{"formula": "Er3CrGe2", "sg": "Pnma, No. 62", "xc": "PBE", "ΔH_f [eV per atom]": -0.52}